compound, system, functional, remark, result
"SiO2(0001) (α-quartz, 9.7 geminal SiOH/nm²)", "etch step (*O)2SiF2 + H2(g) → (*O)SiHF2 + *OH (H2 breaking the Si-O back bond), 1.44 nm² cell", RPBE//r²SCAN+rVV10, not checked against measurements, "adsorption energy before reaction (negative if bound) 0.02 eV; reaction energy (from the separated reactants to the product) 1.23 eV; reaction energy (from the separated reactants to the product, at the best site found) 1.07 eV"
β-Si3N4 (0001) slab with 6.0 surface NH2 and 6.0 surface NH per square nanometer, "etch step (*N)2(*NH)SiF + H2(g) → (*N)2SiHF···*NH2 (H2 adding across the Si-N back bond (to *NH)), 1.50 nm² cell", RPBE//r²SCAN+rVV10, not checked against measurements, adsorption energy before reaction (negative if bound) 0.02 eV; reaction energy (from the separated reactants to the product) 1.97 eV
adsorbate-free Si(100) reconstructed p(2×2) with buckled dimers, "reaction MgCp2 → Mg(C5H5)* + C5H5* (dissociative adsorption), 1.18 nm² cell", rev-vdW-DF2//r²SCAN+rVV10, not checked against measurements, "adsorption energy before reaction (negative if bound) -1.01 eV; reaction energy (from the separated reactants to the product) -1.47 eV; reaction energy (from the separated reactants to the product, at the best site found) -2.01 eV"
"ZrO2(-111) (monoclinic phase, bare surface)", "etch step *ZrF2 + *O + HF(g) → *ZrF2-F + *O-H (HF splitting its H-F bond; once the site has reacted with 2 HF), 1.33 nm² cell", HSE06-D3(BJ)//r²SCAN+rVV10, not checked against measurements, adsorption energy before reaction (negative if bound) -0.89 eV
a-InGaZnO4 with 6.9 OH/nm², "reaction O-Sn(OMe)3* + H2O → O-Sn(OH)(OMe)2* + MeOH (co-reactant's ligand exchange; following O-H* + Sn(OMe)4 → O-Sn(OMe)3* + MeOH; the grafted Sn is bonded to one O and one OH of the surface), 1.16 nm² cell", rev-vdW-DF2//r²SCAN+rVV10, not checked against measurements; one patch of a glass that a learned potential made, "adsorption energy before reaction (negative if bound) -0.99 eV; reaction energy (from the separated reactants to the separated products) 0.20 eV; reaction energy (from the separated reactants to the separated products, at the best site found) -0.01 eV; reaction energy (from the separated reactants to the adsorbed products, before desorption) -0.60 eV; desorption energy of the gaseous product 0.80 eV"
"Cu(111) surface, no adsorbates or surface termination groups", "reaction HfCl4 → HfCl3* + Cl* (dissociative adsorption), 0.88 nm² cell", r²SCAN+rVV10, not checked against measurements, "adsorption energy before reaction (negative if bound) -1.24 eV; reaction energy (from the separated reactants to the product) -1.15 eV; reaction energy (from the separated reactants to the product, at the best site found) -1.23 eV"
α-Al2O3 (0001) surface without adsorbates, "etch step CH2F2(g) → CH2F (on 1 O) + F (on 1 Al) (CH2F2 breaking its C-F bond), 1.37 nm² cell", rev-vdW-DF2//r²SCAN+rVV10, not checked against measurements, adsorption energy before reaction (negative if bound) -0.80 eV; reaction energy (from the separated reactants to the product) -1.92 eV
H-covered Si(001)-2×1, "reaction SnCl2(g) + H* → SnHCl2* (insertion in a surface bond) at a surface Ge atom next to Si, 2.36 nm² cell", rev-vdW-DF2//r²SCAN+rVV10, not checked against measurements, adsorption energy before reaction (negative if bound) -0.64 eV; reaction energy (from the separated reactants to the product) -0.49 eV
"(101) facet of anatase TiO2, fluorinated with 10.3 F per nm²", "ligand transfer F* + SiCl2(CH3)2 → Cl* + SiFCl(CH3)2, which hands Cl to a top Ti atom (originally bonded to 4 O and 2 F), 1.16 nm² cell", HSE06-D3(BJ)//r²SCAN+rVV10, not checked against measurements, "adsorption energy before reaction (negative if bound) -0.48 eV; reaction energy (from the separated reactants to the separated products) -0.28 eV; reaction energy (from the separated reactants to the adsorbed products, before desorption) 0.11 eV"
"stepped (0001) surface of 4H-SiC (bilayer step height), all other surface sites capped by H", "reaction C2H4(g) → C2H4* (addition to dangling bonds; one C atom bonds to the bare site) at a bare C atom at a step's edge, a neighbouring C bears H, 2.62 nm² cell", RPBE//r²SCAN+rVV10, not checked against measurements, adsorption energy before reaction (negative if bound) 0.13 eV; reaction energy (from the separated reactants to the product) 0.30 eV
defective α-AlF3(01-12) surface with one AlF3 added as an ad-unit, "ligand transfer F* + NbCl5 → Cl* + NbFCl4, which hands Cl to the added Al atom (originally bonded to 5 F), 1.92 nm² cell", HSE06-D3(BJ)//r²SCAN+rVV10, not checked against measurements, "adsorption energy before reaction (negative if bound) -1.74 eV; reaction energy (from the separated reactants to the separated products) 0.08 eV; reaction energy (from the separated reactants to the adsorbed products, before desorption) -1.48 eV; desorption energy of the gaseous product 1.56 eV"
clean Si(001)-2×1 with a single As atom immediately beneath the site, "reaction SiH4(g) → SiH3* + H* (dissociative adsorption) at the two atoms of one dimer (bare Si and bare Si), 2.36 nm² cell", RPBE//r²SCAN+rVV10, not checked against measurements, adsorption energy before reaction (negative if bound) 0.21 eV; reaction energy (from the separated reactants to the product) -1.49 eV
GaN(000-1) with adsorbed H, "reaction GaCH3(g) + H* → GaH(CH3)* (insertion in a surface bond) at a surface N atom, H on three top atoms in four, 1.05 nm² cell", rev-vdW-DF2//r²SCAN+rVV10, not checked against measurements, adsorption energy before reaction (negative if bound) -1.13 eV; reaction energy (from the separated reactants to the product) -1.20 eV
clean AlN(10-10) surface, "etch step PF3(g) → F (on 1 Al) + PF2 (on 1 Al and 1 N) (PF3 breaking its P-F bond), 0.93 nm² cell", rev-vdW-DF2//r²SCAN+rVV10, not checked against measurements, adsorption energy before reaction (negative if bound) -0.93 eV; reaction energy (from the separated reactants to the product) -3.26 eV
"bare WC(0001), ending in W", "etch step CCl4(g) → CCl3 (on 3 W) + Cl (on 3 W) (CCl4 breaking its C-Cl bond), 0.88 nm² cell", RPBE//r²SCAN+rVV10, not checked against measurements, adsorption energy before reaction (negative if bound) -0.36 eV; reaction energy (from the separated reactants to the product) -1.95 eV
adsorbate-free Si(001)-(2×1), "reaction SiH3CH3(g) → SiH2CH3* + H* (dissociative adsorption; SiH2CH3 goes to the Sb atom and H to the Si atom) at the two atoms of one dimer (bare Si and bare Sb), 2.36 nm² cell", r²SCAN+rVV10, not checked against measurements, adsorption energy before reaction (negative if bound) -0.42 eV; reaction energy (from the separated reactants to the product) -0.90 eV
Ge(111)-H surface, "reaction BCl3(g) + H* → BCl2* + HCl(g) (exchange with a surface group; the two bonds swap partners) at a surface Ge atom, 1.25 nm² cell", r²SCAN+rVV10, not checked against measurements, "adsorption energy before reaction (negative if bound) -0.21 eV; reaction energy (from the separated reactants to the separated products) 0.55 eV; reaction energy (from the separated reactants to the adsorbed products, before desorption) 0.38 eV; desorption energy of the gaseous product 0.16 eV"
clean Si(001)-2×1 with a single Ga atom immediately beneath the site, "reaction Si2H6(g) → Si2H5* + H* (dissociative adsorption) at the two atoms of one dimer (bare Si and bare Si), 2.36 nm² cell", r²SCAN+rVV10, not checked against measurements, adsorption energy before reaction (negative if bound) -0.59 eV; reaction energy (from the separated reactants to the product) -2.53 eV
bare bixbyite In2O3(111), "ligand transfer O* + BBr3 → O-BBr2* + Br*, which hands Br to a top In atom (originally bonded to 5 O), 1.78 nm² cell", RPBE//r²SCAN+rVV10, not checked against measurements, adsorption energy before reaction (negative if bound) -1.28 eV
amorphous HfO2 with 6.7 OH per nm², "reaction O-Hf(NMe2)3* + H2O → O-Hf(NMe2)2(OH)* + HNMe2 (co-reactant's ligand exchange; following O-H* + Hf(NMe2)4 → O-Hf(NMe2)3* + HNMe2; the grafted Hf is bonded to one O and one OH of the surface), 1.19 nm² cell", ωB97M-V//r²SCAN+rVV10, not checked against measurements; one patch of a glass that a learned potential made, "adsorption energy before reaction (negative if bound) -0.88 eV; reaction energy (from the separated reactants to the separated products) -0.88 eV; reaction energy (from the separated reactants to the adsorbed products, before desorption) -1.53 eV; desorption energy of the gaseous product 0.66 eV"
ScF3(100) at its fivefold site, "ligand transfer F* + AlCl(CH3)2 → Cl* + AlF(CH3)2, which hands Cl to a top Sc atom (originally bonded to 5 F), 1.62 nm² cell", r²SCAN+rVV10, not checked against measurements, adsorption energy before reaction (negative if bound) -2.35 eV; reaction energy (from the separated reactants to the separated products) -0.18 eV
otherwise bare GaAs(110), "reaction PH3(g) + CH3* → PH2* + CH4(g) (exchange with a surface group; the molecule's H atom bonds to the surface group's C atom, and the rest of the molecule stays on the surface) at a surface Ga atom, a neighbouring As bears H, 1.35 nm² cell", HSE06-D3(BJ)//r²SCAN+rVV10, not checked against measurements, "adsorption energy before reaction (negative if bound) -1.05 eV; reaction energy (from the separated reactants to the separated products) -0.79 eV; reaction energy (from the separated reactants to the adsorbed products, before desorption) -1.06 eV; desorption energy of the gaseous product 0.27 eV"